| Crystal | Space group | System | Theory | Remark | Result |
|---|---|---|---|---|---|
| La3BiSe3 | C2/m | - | r²SCAN | - | E_f -1.96 eV/atom |
| NbCo2Cu | Fm-3m | - | HSE03 | doubtful: a missing or small moment may come from starting with too little spin, or none | atomic volume 12.1 Å^3/atom |
| Ba2LaTaSe6 | R-3 | - | HSE06 | - | calculated E_g 1.39 eV |
| L12 Ir₃Ta | - | under 6 GPa pressure | HSE06 | without LO-TO splitting | maximum zone-center phonon frequency (no LO-TO splitting) 196 cm^-1 |
| In₄CuNi | P4/mmm | under 1.5 GPa pressure | PBEsol | - | atomic volume 19.4 Å^3/atom |
| ordered Mg₀.₅Cd₀.₅Te | P-4m2 | - | r²SCANh | - | atomic volume 34.3 Å^3/atom |
| AlB₄P₅ | R3m | - | r²SCAN+SOC | - | atomic volume 13.3 Å^3/atom |
| Pd₃V | Pm-3m | ε_biax = +2.4% in the (111) plane | r²SCAN+SOC | not the ground state | electronic density of states near the Fermi level (within about 0.2 eV) 1.272 states/eV per atom; largest on-site spin moment 1.755 Bohr magnetons; highest atom-resolved orbital moment m_L in absolute value 0.025 Bohr magnetons |